compound & symmetry & theory & remark & energy relative to the composition-weighted average of Sr₂TiMnO₆ and Ba₂TiMnO₆ in their P4/mmm forms [meV/atom] \\
\hline
BaSrTiMnO₆ & Pmmm, no. 47 & DFT-PBE & doubtful: it includes the strain energy of another functional's geometry & 5.685 \\